Formula & Space group & Theory & Remark & Result \\
\hline
ZnBe3Te4 & No. 215 & r2SCAN & signs depend on the cell's orientation & piezoelectric stress coefficient (e14) -0.19 C/m² \\
BaMgF4 & No. 36 & r2SCAN & signs depend on the cell's orientation & piezoelectric stress coefficient (e15) 0.02 C/m²; piezoelectric stress coefficient (e24) 0.55 C/m²; piezoelectric stress coefficient (e31) -0.01 C/m²; piezoelectric stress coefficient (e32) -0.26 C/m²; piezoelectric stress coefficient (e33) -0.66 C/m² \\
MgSnSb2 & No. 122 & r²SCAN+rVV10 and r²SCAN & signs depend on the cell's orientation & piezoelectric stress coefficient (e14) 0.04 C/m²; piezoelectric stress coefficient (e36) -0.01 C/m² \\
Cs3VO(CO3)(O2)2 & No. 8 & r2SCAN & signs depend on the cell's orientation & piezoelectric stress coefficient (e11) 0.04 C/m²; piezoelectric stress coefficient (e12) -0.07 C/m²; piezoelectric stress coefficient (e13) 0.12 C/m²; piezoelectric stress coefficient (e15) 0.11 C/m²; piezoelectric stress coefficient (e24) -0.07 C/m²; piezoelectric stress coefficient (e26) -0.09 C/m² \\
NiTi(PO4)2 & No. 146 & r²SCAN+U and HSE06 & signs depend on the cell's orientation & piezoelectric stress coefficient (e11) 0.07 C/m²; piezoelectric stress coefficient (e14) -0.01 C/m²; piezoelectric stress coefficient (e15) -0.11 C/m²; piezoelectric stress coefficient (e22) 0.02 C/m²; piezoelectric stress coefficient (e31) -0.05 C/m²; piezoelectric stress coefficient (e33) -0.19 C/m² \\
Sr4SnSe5 & No. 79 & r²SCAN+rVV10 and r²SCAN & signs depend on the cell's orientation & piezoelectric stress coefficient (e14) 0.07 C/m²; piezoelectric stress coefficient (e15) -0.11 C/m²; piezoelectric stress coefficient (e31) -0.14 C/m²; piezoelectric stress coefficient (e33) -0.29 C/m² \\
V2O5 & No. 9 & r2SCAN & signs depend on the cell's orientation & piezoelectric stress coefficient (e31) -0.20 C/m²; piezoelectric stress coefficient (e32) -0.12 C/m²; piezoelectric stress coefficient (e33) -0.70 C/m²; piezoelectric stress coefficient (e35) -0.22 C/m² \\
AgScP2O7 & No. 5 & r2SCAN & signs depend on the cell's orientation & piezoelectric stress coefficient (e34) 0.12 C/m²; piezoelectric stress coefficient (e36) -0.23 C/m² \\
Cu3PSe2S2 & No. 31 & r2SCAN & signs depend on the cell's orientation & piezoelectric stress coefficient (e15) -0.06 C/m²; piezoelectric stress coefficient (e24) 0.03 C/m²; piezoelectric stress coefficient (e31) 0.03 C/m²; piezoelectric stress coefficient (e32) 0.07 C/m²; piezoelectric stress coefficient (e33) -0.21 C/m² \\
Ag2GeSiS4 & Pmn21 & r2SCAN & signs depend on the cell's orientation & piezoelectric stress coefficient (e15) 0.64 C/m²; piezoelectric stress coefficient (e24) -0.20 C/m²; piezoelectric stress coefficient (e31) 0.07 C/m²; piezoelectric stress coefficient (e32) -0.10 C/m²; piezoelectric stress coefficient (e33) 0.26 C/m² \\
Cu3VTe3Se & No. 160 & r2SCAN & signs depend on the cell's orientation & piezoelectric stress coefficient (e15) 0.11 C/m²; piezoelectric stress coefficient (e22) 0.09 C/m²; piezoelectric stress coefficient (e31) 0.05 C/m²; piezoelectric stress coefficient (e33) -0.21 C/m² \\
VS3O9 & No. 9 & r²SCAN+U and HSE06 & signs depend on the cell's orientation & piezoelectric stress coefficient (e31) 0.29 C/m²; piezoelectric stress coefficient (e32) 0.62 C/m²; piezoelectric stress coefficient (e33) 0.27 C/m²; piezoelectric stress coefficient (e35) -0.08 C/m² \\
B3AsO6 & No. 5 & r2SCAN & signs depend on the cell's orientation & piezoelectric stress coefficient (e34) -0.91 C/m²; piezoelectric stress coefficient (e36) 0.30 C/m² \\
InGaTe3 & Cc & r²SCAN+rVV10 and r²SCAN & signs depend on the cell's orientation & piezoelectric stress coefficient (e31) -0.09 C/m²; piezoelectric stress coefficient (e32) -0.08 C/m²; piezoelectric stress coefficient (e33) 0.02 C/m²; piezoelectric stress coefficient (e35) 0.02 C/m² \\
WMoSe4 & P-6m2 & r²SCAN+rVV10 and r²SCAN & signs depend on the cell's orientation & piezoelectric stress coefficient (e22) 0.09 C/m² \\
MnS3O9 & No. 9 & r²SCAN+U and HSE06 & signs depend on the cell's orientation & piezoelectric stress coefficient (e31) 0.06 C/m²; piezoelectric stress coefficient (e32) -0.20 C/m²; piezoelectric stress coefficient (e33) -0.33 C/m²; piezoelectric stress coefficient (e35) 0.17 C/m² \\